Calculated properties

With r²SCAN with half a core hole, we obtain for an O atom (of a hydroxyl; neighbours Ga at 1.98 Å (which has 5 O), Zn at 1.98 Å (4 O), Zn at 2.00 Å (4 O); H at 1.019 Å; 1.02 Å from the defect) at interstitial H (charge +1; as a hydroxyl; nearest metals Zn at 2.3 Å, Ga at 2.3 Å, Zn at 2.4 Å, Ga at 2.6 Å and Ga at 2.6 Å) in a-Ga-Zn-O (cation ratio Ga:Zn = 1:1) (remark: such values missed their lab check; a learned potential made the glass) an E_onset(with defect) − E_onset(without defect) for the same atom's O K-edge absorption of 1.86 eV and a centre-of-gravity shift of the O K-edge absorption spectrum with respect to the same atom in the defect-free cell of 1.49 eV.
Calculations on H2O adsorbed on Mo(321) with a precoverage of 2.7 CH2CHCH2 nm⁻² (slab cell with a surface area of 1.11 nm²) with optB88-vdW//rev-vdW-DF2 (remark: the same calculation in rev-vdW-DF2 missed its lab check on clean surfaces; the layer rearranges into a higher form than its reference, and a lower one may exist) yield an adsorption energy (negative values indicate binding) of -0.56 eV and an adsorption energy relative to that on the clean surface (positive = destabilized) of 0.29 eV.
With RPBE//r²SCAN+rVV10, we obtain for the etch step (*Si)3Si(CH3) + HF(g) + HF(g) → (*Si)3SiF + CH4(g) + HF(g) (HF replacing CH3, with a second HF as the proton's relay) on CH3-Si(111) (every atop Si site bearing one CH3) (A_cell = 1.15 nm²) (remark: r2SCAN+rVV10 missed its lab check on barriers; a lower path may exist) an activation energy Ea with respect to the adsorbed reactant state of 2.57 eV, an energy of the transition state with respect to the infinitely separated reactants of 2.39 eV and a reverse activation energy relative to the adsorbed products of 4.04 eV.
With HSE06-D3(BJ)//r²SCAN+rVV10 with a CCSD(T) cluster correction, we obtain for the reaction O-Cu(dmap)* + H2O → O-Cu(OH)* + Hdmap (co-reactant's ligand exchange; following O-H* + Cu(dmap)2 → O-Cu(dmap)* + Hdmap; the grafted Cu is bonded to one O and one OH of the surface; dmap = 1-dimethylamino-2-propoxo) on α-cristobalite SiO2(101) with 4.9 single Si-OH groups per nm² (in-plane supercell area 1.63 nm²) (remark: not checked against measurements; the reference surface relaxed to a lower form) an adsorption energy before reaction (negative if bound) of -0.71 eV and an energy change from separated reactants to products still adsorbed on the surface of -0.03 eV.
Calculations on the ligand transfer F* + AlCl(CH3)2 → Cl* + AlF(CH3)2, which hands Cl to a top In atom (originally bonded to 6 F; already with 1 Cl in place of as many F) on InF3(01-12) (1.17 nm² cell) with rev-vdW-DF2//r²SCAN+rVV10 (remark: not checked against measurements) yield an adsorption energy before reaction (negative if bound) of -1.94 eV.
Calculations on the Mg–Nb complex (Mg_Zr–Nb_Zr) in monoclinic zirconium dioxide (No. 14) (charge -2, spin 1/2, about C1 symmetry, nucleus: O with 1 Nb at 2.00 Å, 1 Zr at 2.00 Å and 1 Mg at 2.04 Å, 2.0 Å from the atom with the most spin) with PBEsol on HSE06 geometries yield a ¹⁷O isotropic hyperfine coupling constant of 2.54 MHz, a uniaxial hyperfine constant b of the oxygen-17 nucleus (A∥ = a + 2b) of -1.90 MHz, a ¹⁷O NQCC of 1.43 MHz and a spin density integrated over the atom's Voronoi cell of 0.012 electrons.
With PBEsol on r²SCAN+rVV10 geometries, we obtain for a free-standing (001) slab of polar orthorhombic (Pca21) Hf0.5Zr0.5O2 with 6 cation layers (P along c, Hf/Zr alternating planes, 1×2, +P face capped with 2 OH⁻ and −P face with 2 H⁺, 1×Mg_Hf and 1×V_O per 53 Å² cell, dopants in the topmost cation layer at the OH⁻-capped +P face) (remark: the same calculation in r2SCAN+rVV10 missed its lab check; the doped film is only metastable with the dopants in the middle; includes a rearrangement of a face with the dopants in the middle) a segregation energy relative to the film midplane, with E_seg < 0 meaning segregation is favourable of -0.569 eV per Mg.
Calculations on thermal ALD of CoAl on Al/Co-terminated CoAl(110) from Co(iPr-amd)2, then AlI3, then H2 (doses: 10 Pa for 2 s then 100 Pa for 10 s then 100 Pa for 10 s, with 5 s purges, iPr-amd: N,N'-diisopropylacetamidinate) with a mean-field microkinetic model on rev-vdW-DF2 (worse than guessing on published processes) (remark: this model missed its lab check; the window may not be saturated; the precursor already loosens a ligand as it lands; the model has no sink for the precursor's carbon, so any that stays limits growth; rests on which adsorbates are assumed to crowd each other; the precursor may go on decomposing, so the real window may end far lower; the film may be impure; by-products leave only because the model's crowding weakens their binding) yield a minimum ALD-window substrate temperature (50–400 °C scanned) of 400 °C.
Calculations on an In atom (neighbours O at 2.05, 2.15, 2.35 and 2.47 Å; H at 1.69 Å; nearest metal Ga at 3.12 Å; 1.69 Å from the defect) at an O vacancy holding one H (charge -1; as H on metal; the missing O was bonded to 2 In and 2 Ga; nearest metals Ga at 1.6 Å, Ga at 1.7 Å, In at 2.5 Å, In at 2.9 Å and In at 3.5 Å) in non-crystalline In–Ga–Zn oxide with [In]:[Ga]:[Zn] = 3:2:1 with LAK on r²SCAN geometries (remark: such values missed their lab check, which had only other elements; a learned potential made the glass; metals trap two of the electrons, and in HSE06 such forms are almost never as stable as charge +1; includes a lasting rearrangement of the glass) yield an indium-115 quadrupolar coupling C_Q of -460 MHz and an electric-field-gradient (EFG) asymmetry η of 0.79.
With HSE06-D3(BJ)//r²SCAN+rVV10, we obtain for the reaction GaMe3 → GaMe2* + Me* (dissociative adsorption) on bare monoclinic-phase HfO2(-111) (A_cell = 1.31 nm²) (remark: the saddle may be that of another motion) a computed thin-slab Eg at the TS including surface states of 4.46 eV.
Calculations on Si-C bond oxidation of Si(OH)F2-CH2SiH3 (cluster model for SiC or SiCO) by aqueous H2O2 (explicit solvation by 3 extra waters, 1 molar etchant, oxidation in more than one elementary step) with LC-ωPBE-D3(BJ)/SMD//B3LYP-D4 (remark: this method missed its lab check; the change with temperature is unreliable) yield a log10 of the pseudo-first-order Eyring rate constant per bond in s⁻¹ at 80 °C and 1 mol/L etchant of -12.2.
With DD-PBE0 on HSE06 geometries, we obtain for Ca on Ga's site next to Fe on Ga's site in β-Ga2O3 (C2/m) (charge -1, spin 5/2, on the Ga site with 6 O at a mean 2.00 Å and the Ga site with 6 O at a mean 2.00 Å, about C1 symmetry, nucleus: O with 2 Ga at 1.82 to 1.92 Å and 1 Fe at 1.98 Å, 1.98 Å from the atom with the most spin) (remark: the sign means little, as η is near 1) a ¹⁷O NQCC of 4.18 MHz.
Calculations on interstitial Au in 4H-SiC (P63mc) (4H polytype, charge 0, spin 1/2, about C1 symmetry, nucleus: Si with 2 C at 1.79 to 1.83 Å, 1 Au at 2.15 Å and 2 Si at 2.45 to 2.49 Å, with the most spin) with DD-PBE0 on HSE06 geometries (remark: this charge is never the stable one; the isotropic part lacks core polarization) yield an isotropic hyperfine constant a(²⁹Si) of -404 MHz and an axial spin-dipolar term b of the ²⁹Si A-tensor (A∥ = a_iso + 2b) of -48.0 MHz.
Calculations on the first intermediate in the aqueous oxidation of the Si-H bond of SiF3-H by H2O2 with F⁻ (3 further explicit waters, etchant at 1 mol/L, its parts already together, multistep oxidation; at this point: adduct) with ωB97M-V/SMD//B3LYP-D4 yield a Si–H(leaving group) Wiberg bond index of 0.83, an IAO atomic charge at the Si centre of 1.79 e, a net atomic charge of the leaving H from IAO population analysis of -0.25 e and a Si-O Wiberg bond order (new bond) of 0.59.
Calculations on the N–vacancy complex (N_i–V_Si) in diplatinum silicide (No. 139) (in a hole beside the vacant site) with RPBE (remark: not checked against measurements) yield a formation energy relative to that of off-center N on Si's site of -0.58 eV, a ΔEf relative to the most stable N site (Pt-rich limit set by E_f = 0 for a native defect) of 0.00 eV, a ΔEf relative to the most stable N site (Si-rich limit set by E_f = 0 for a native defect) of 3.95 eV and an E_f − E_f,min for N sites at mid-range chemical potentials of 1.87 eV.
With TASK, we obtain for lanthanum substituting for silicon near the interface of amorphous La2O3 on amorphous SiO2 (at a depth of 2.7 Å in amorphous SiO2 from interface 1, 4-fold coordinated by O) (remark: one site in one model; shallow levels aren't counted; includes a wider rearrangement of the stack) a stable charge state q for any EF in the a-La2O3 gap of -1 e.
Calculations on the reaction Ir(EtCp)(chd)* → Ir(cyclo[CH2CHCHCHCHCH])(EtCp)* + H* on Ir(100) (chd: 1,3-cyclohexadiene) with optB88-vdW//rev-vdW-DF2 (remark: this method puts whole depositions too far uphill; an adsorbed state has a lower form, perhaps behind a barrier; an adsorbate's ring lies on the surface, and has nearly left its metal) yield an energy change of the surface reaction, each species adsorbed on its own of -3.71 eV.
Calculations on F on N's site with added H near the interface of Si3N4 on the polar faces of GaN (depth 3.2 Å in the GaN, Ga-polar (0001) face against Si3N4, interface 1) with HSE06 hybrid DFT (remark: one site in one model; its depth differs with its charge) yield a total spin moment in charge state +3 of 0.00 μB.
Calculations on gaseous RhCp2 (name: bis(cyclopentadienyl)rhodium) with binary-encounter-Bethe (BEB) theory on G0W0 levels//ωB97X-D3(BJ) (remark: not checked against measurements) yield a total EI cross section (8 eV) of 0.617 Å², a total EI cross section (10 eV) of 2.19 Å², a total EI cross section (12 eV) of 4.31 Å², a total EI cross section (15 eV) of 8.19 Å², a total EI cross section (20 eV) of 14.9 Å² and a total EI cross section (30 eV) of 24.4 Å².
With r2SCAN meta-GGA, we obtain for an In atom (bonded to 6 O; 3.99 Å from the defect) at interstitial H (charge -1; as H on metal; nearest metals In at 1.8 Å, In at 1.9 Å, In at 3.0 Å, In at 3.5 Å and Zn at 3.6 Å) in amorphous In-Zn oxide (In:Zn = 5:1) (remark: such values missed their lab check, which had only other elements; a learned potential made the glass; usually not the lowest form at this charge) an indium-115 quadrupolar coupling C_Q of 174 MHz and an electric-field-gradient (EFG) asymmetry η of 0.34.
Calculations on a Zn atom (bonded to 4 O and 1 H; to 4 O without the defect; 1.88 Å from the defect) at an O vacancy with one H 2.8 Å away (charge -1; as H on metal; the missing O was bonded to 1 Ga and 2 Zn; the metals nearest to the vacant site are Zn at 1.5 Å, Ga at 1.6 Å, Zn at 1.9 Å, Zn at 3.2 Å and Zn at 3.5 Å) in amorphous Ga-Zn oxide (Ga:Zn = 1:5) with r2SCAN meta-GGA (remark: not checked against measurements; a learned potential made the glass; metals trap two of the electrons, and in HSE06 such forms are almost never as stable as charge +1; without the cell's charged background, about 0.2 eV higher per unit of positive charge; with the core hole its sign may differ) yield an initial-state zinc 1s core-electron binding energy minus its mean value in the film without defects of 0.04 eV and a Zn 1s binding energy shift in the initial-state approximation, relative to the same atom without the defect of 0.13 eV.
With r²SCAN ΔSCF on r²SCAN+rVV10 geometries, we obtain for a surface Ti atom (bonded to 5 N, and to Cl of the adsorbate; 0.1 Å below the adsorbate-free surface's top heavy atom; one of 3 alike) beside intact adsorbed SiMeCl3 on bare TiN(100) (coverage 0.86 per nm²) (remark: its lab check passed, but had no case like this; at best metastable, as a reacted form is lower) a Ti 2p3/2 binding energy shift relative to the substrate peak of 0.06 eV, an initial-state Ti 2p3/2 chemical shift referenced to the substrate signal of 0.15 eV and a final-state term of ΔEB(Ti 2p3/2) relative to the substrate peak of -0.09 eV.
With RPBE//r²SCAN+rVV10, we obtain for the reaction Ti* + 4 F* + 2 SiI4(g) → Ti vacancy + TiF2I2(g) + 2 SiFI3(g) at a top Ti atom (originally bonded to 4 O and 2 F) on fluorinated anatase TiO2(101), with 10.3 F per nm² (1.16 nm² slab cell) (remark: r2SCAN+rVV10 missed its lab check on which materials etch) an overall reaction energy per removed atom of 0.89 eV.
Calculations on the As–S complex (As_Ge–S_Ge) in diamond-cubic germanium (at the measured lattice, charge +1, C3v symmetry, local vibrational mode: the only one, 2-fold degenerate) with r2SCAN meta-GGA yield a kinetic energy distribution (KED) fraction for the S atom in the defect of 0.65, a maximum kinetic energy distribution (KED) fraction among the 3 germanium atoms 2.38 Å from the defect's sulfur of 0.07, a fraction of the mode's kinetic energy on a Ge atom 2.38 Å from the defect's S atom (2nd largest fraction among 3 such atoms) of 0.07 and a fraction of the mode's kinetic energy on a Ge atom 2.38 Å from the defect's S atom (3rd largest fraction among 3 such atoms) of 0.07.
With PBEsol ΔSCF on r²SCAN geometries, we obtain for the As–Sb complex (As_Ge–Sb_Ge) in rutile germania (charge 0, atom: O with 1 Ge at 1.83 Å, 1 Sb at 1.91 Å and 1 As at 2.14 Å, 1.9 Å from the defect) (remark: such values missed their lab check) an EB(O 1s) − EB(O 1s, perfect crystal) of -0.54 eV.
Calculations on the aqueous conversion of [GeCl(OH)(H2O)2] (seesaw, singlet) to [GeCl(OH)(H2O)] (trigonal pyramidal, singlet) (water gained or lost referenced to the liquid) with r²SCAN-D4/SMD//B3LYP-D4 with no outer waters (remark: not checked against measurements) yield a standard-state Gibbs free energy change (25 °C) of -14.2 kJ mol⁻¹.
Calculations on the band of the Si-C stretch of CH3 bonded to Si (one mode per cell) at the reacting site after the step SiHMe3 → SiMe3* + H* on bare Ru(0001) surface (1.0 nm² per periodic cell) with rev-vdW-DF2 (remark: the product may have lower forms) yield an average length of the bonds undergoing the stretching vibration of 1.898 Å.
Calculations on a C dopant on an O site (C_O) in sapphire (aluminum oxide) (spin magnetic moments of 1 and 0 μB in charge states +5 and +4, respectively, metastable in charge state +4) with HSE06 hybrid DFT (remark: it has rearranged away from the named sites; one charge is never the lowest (negative U); the same atoms are lower as another defect; an unsure charge correction; such energies were too low in their lab check) yield a vertical photoluminescence energy for electron capture at charge +5 of 5.15 eV and an E_abs for hole photoemission to the valence band from q = +5 (vertical) of 2.96 eV.
Calculations on an isolated 0.82 nm thick (11-20) slab of Cu2Al3 (No. 164) (4-layer slab at 300 K, current in the [0001] direction, from site projections within atomic spheres) with r2SCAN meta-GGA yield a layer-resolved ballistic conductance fraction (layer 1 from the top, mixed Al–Cu plane) of 25.7 % and a layer-resolved ballistic conductance fraction (layer 2 from the top, mixed Al–Cu plane) of 24.3 %.
With r2SCAN meta-GGA, we obtain for Au on Al's site in wurtzite AlN (P63mc) (net spin 2 μB at charge +2 and 3 μB at charge +1) (remark: one charge would lose its carrier to a band; from an extrapolated curve; such barriers missed their lab check, and real ones can be far lower) a Marcus activation energy for hole capture by the defect in charge state +1 of 0.32 eV.
With rev-vdW-DF2//r²SCAN+rVV10, we obtain for the removal of one surface atom as ZrCl(g) on initially bare ZrN(100), after replacing 2.4 N per nm² by 3 Cl each (0.84 nm² slab cell) (remark: not checked against measurements; an upper bound) a removal energy of the most easily removed site found, with surface species providing any ligands of 8.17 eV.
Calculations on Ir substituting for one Si atom in the outermost layer of the Si/Ti-terminated C54-TiSi2(131) surface (a < b < c setting) with r²SCAN+rVV10 on rescaled rev-vdW-DF2 geometries (remark: the same calculation in rev-vdW-DF2 missed its lab check on pure metals; metastable, as a structure with a displaced host atom lies lower) yield a reaction energy ΔE for host + Ir(s) → Ir-substituted host + Si(s) of 0.63 eV and a segregation energy relative to the equivalent site 4.6 Å below the surface (negative if this site is favored) of -0.41 eV.